TiAsCl (P3m1), neutral interstitial Li, under +1% of biaxial strain in the (0001) plane, 27-atom cell, from the pure elements
functional: SevenNet-l3i5 (machine-learned potential)
remark: doubtful: it includes the strain energy of another functional's geometry
energy of formation: -1.48 eV

In3P2As (P3m1), neutral In-on-P antisite (site 2 of 4), 36-atom cell, from the pure elements
functional: PBE+D3
remark: doubtful: it includes the strain energy of another functional's geometry
energy of formation: 2.81 eV

MnNiF4 (Cmmm), neutral Ni vacancy, 24-atom cell, from the pure elements
functional: WC
remark: doubtful: it includes the strain energy of another functional's geometry
energy of formation: 0.74 eV

NiCuAl (P3m1), neutral Cu-on-Ni antisite, 27-atom cell, from the pure elements
functional: RPBE
remark: doubtful: it includes the strain energy of another functional's geometry
energy of formation: 0.37 eV